La2CoPdC (P4/mmm), Ag substituting for Pd, 1 in 6 | r2SCAN meta-GGA | substitution energy: 0.86 eV
G-phase MnAl₁₂, bismuth dopant on a manganese site, 1 in 4 | HSE06 hybrid DFT | substitution energy: 3.38 eV
hexagonal Sc₂Se (#194), chlorine dopant on a selenium site, 1 in 8 | HSE06 hybrid DFT | substitution energy: 0.37 eV
monoclinic BaAu₃Si (#11), tin dopant on a silicon site, 1 in 6 | r²SCAN+SOC (remark: doubtful: it includes the strain energy of another functional's geometry) | substitution energy: 0.23 eV
tetragonal HfRhPtAl (#119), scandium dopant on a hafnium site, 1 in 8 | DFT (PBEsol) | substitution energy: -0.40 eV
orthorhombic barium hafnium sulfide (#65), oxygen dopant on a sulfur site (6-fold site), 1 in 18 | r²SCAN+D3(BJ) | substitution energy: -2.52 eV
monoclinic copper germanium telluride (#8), niobium dopant on a germanium site, 1 in 5 | r²SCAN+SOC (remark: doubtful: it includes the strain energy of another functional's geometry) | substitution energy: 0.07 eV
orthorhombic Sr₂AgGa₄Ge₃ (#21), silicon dopant on a gallium site (site 2 of 3), 1 in 12 | optB88-vdW (remark: doubtful: it includes the strain energy of another functional's geometry) | substitution energy: 0.73 eV
hexagonal Rh₂Al₅ (#194), palladium dopant on an aluminum site (next to 8 Al and 4 Rh), 1 in 20 | rev-vdW-DF2 (remark: doubtful: it includes the strain energy of another functional's geometry) | substitution energy: 0.03 eV
Ni6In2SnSb (P-6m2), Co substituting for Ni (next to 2 In, 6 Ni and 3 Sb), 1 in 24 | DFT (PBEsol) | substitution energy: 0.33 eV
triclinic CaGe₂O₅, rhodium dopant on a germanium site (site 1 of 3), 1 in 8 | mBEEF (remark: doubtful: it includes the strain energy of another functional's geometry) | substitution energy: 2.93 eV
orthorhombic NbVNi (#38), zirconium dopant on a vanadium site (site 1 of 3), 1 in 12 | r²SCAN+SOC | substitution energy: 1.60 eV